{"formula": "C2 O6 Sr1 Zn1", "sg": "R-3", "xc": "SevenNet-l3i5+D3(BJ) (machine-learned potential)", "elastic stiffness c44 [GPa]": 29.33, "polycrystalline Poisson's ratio ν (Hill average)": 0.347, "longitudinal sound velocity vl (polycrystalline) [km s⁻¹]": 5.733, "shear sound speed (polycrystalline) [km s⁻¹]": 2.773, "ΘD (elastic) [K]": 407.9}
{"formula": "3R-CuAlO2", "case": "biaxially strained by -3% in the (11-20) plane, cell otherwise fixed", "xc": "PBEsol", "energy relative to the unstrained structure [meV atom⁻¹]": 33.49, "mean biaxial stress (tension positive) [GPa]": -18.89}
{"formula": "Ir3 Si1", "sg": "P4/mmm", "xc": "MACE-MPA-0 (machine-learned potential)", "atomic volume [Å³ per atom]": 13.7}
{"formula": "Au1 Fe4 Ti1", "sg": "F-43m", "xc": "PBEsol", "remark": "doubtful", "atomic volume [Å³ per atom]": 12.4}
{"formula": "Li1 S1 Sb1", "sg": "P2_1/m", "xc": "r2SCAN+rVV10", "lattice constant a [angstrom]": 4.450, "unit-cell parameter b [angstrom]": 4.372, "lattice parameter c [angstrom]": 7.083, "mass density [g/cc]": 3.875, "mean NN distance [angstrom]": 2.438, "interaxial angle β in the conventional cell [°]": 90.57}
{"formula": "Ca2PdSi", "sg": "Amm2", "xc": "r²SCAN", "D(E) averaged from about 0.2 eV below to about 0.2 eV above EF [states/eV per atom]": 0.541, "average Fermi velocity [10⁵ m/s]": 4.208, "direction-averaged Drude plasma frequency [eV]": 3.771, "directionally averaged resistivity–mean free path product [10⁻¹⁶ Ω m²]": 18.68}
{"formula": "Cu1 F6 Ge1", "sg": "P-1", "case": "(001) plane strained biaxially by -1%", "xc": "SevenNet-0 (machine-learned potential)", "lowest zone-centre optic mode frequency (negative when imaginary) [cm-1]": 82.72}
{"formula": "Hf2 La2 O7", "sg": "C2/m", "xc": "r²SCAN", "mass density [g/cc]": 6.282, "mean NN distance [angstrom]": 2.040, "lattice constant a [angstrom]": 7.094, "unit-cell parameter b [angstrom]": 10.09, "lattice parameter c [angstrom]": 5.615, "interaxial angle β in the conventional cell [°]": 100.8, "experiment": "Hf2 La2 O7 (pyrochlore, Fd-3m): density 7.84 g/cm³"}
{"formula": "Al3 Ga2 Hf1", "sg": "P-4m2", "xc": "TM", "E_form [eV atom⁻¹]": -0.22}
{"formula": "Fr1 O4 Rb2 Ta1", "sg": "I-42m", "xc": "r2SCAN+D3(BJ)-ATM", "remark": "without LO-TO splitting", "ω_max(Γ) [cm-1]": 834}
{"formula": "Ba2 Sr2 Zn1", "sg": "P4/mmm", "xc": "AM05", "E_form [eV atom⁻¹]": 0.19}
{"formula": "Al1 Pt2", "sg": "Cmc2_1", "xc": "r²SCAN", "mass density [g/cc]": 15.22, "mean NN distance [angstrom]": 2.554, "lattice constant a [angstrom]": 2.808, "unit-cell parameter b [angstrom]": 9.363, "lattice parameter c [angstrom]": 6.927, "average distance from the Pt site to the atoms in its nearest-neighbour shell [angstrom]": 2.776}
{"formula": "Ag1 Hg2 In1 Se4", "sg": "I-42m", "case": "(001) plane strained biaxially by -2%", "xc": "rev-vdW-DF2", "atomic volume [Å³ per atom]": 29.4}
{"formula": "Ca1 Se4 Sr1", "sg": "P2/c", "xc": "LDA", "remark": "doubtful: this method may have relaxed the cell to another structure than the given one", "directionally averaged hole effective mass (harmonic mean) [m_0]": 0.476}
{"formula": "Sc1 Si1 Y1", "sg": "P4/nmm", "xc": "r²SCAN", "computed electronic band gap [eV]": 0.00}
{"formula": "Al1 Ga1 In2 S4", "sg": "I-42m", "xc": "rMS-RPBEl", "E_form [eV atom⁻¹]": -0.65}